First-principles data

At the optB86b-vdW level, the (110) face of VNi2Al3 (P4/mmm, No. 123) (7.8 Å thick) shows a WF of 4.7 eV. According to r2SCAN+SOC, the (100) face of Zr2ZnIn (I4/mmm, No. 139) (4.3 Å thick) has a WF of 3.7 eV. At the DFT (r2SCAN) level, the (001) surface of Ni3Cu4 (C2/m) (5.2 Å film) shows a WF of 4.4 eV. According to HSE12s, the (11-20) surface of Sc3O (P6322) (8.4 Å film) has a WF of 3.0 eV. At the hybrid DFT (HSE06) level, the (110) face of Ag9Cu (P4/m, No. 83) (9.0 Å thick) shows a WF of 4.1 eV. According to WC, a (001) surface slab of Au6Cu5In (~13 Å slab cut parallel to {110} of the cubic parent structure, with Ag occupying the outermost Au sites) has a WF of 4.6 eV. At the DFT (PBEsol) level, the (110) surface of TiTa4W5 (P4/mmm) (9.0 Å film) shows a WF of 4.9 eV. According to DFT (r2SCAN), the (0001) face of CaMg3Cu3 (P6_3/m, No. 176) (6.3 Å thick) has a WF of 3.6 eV.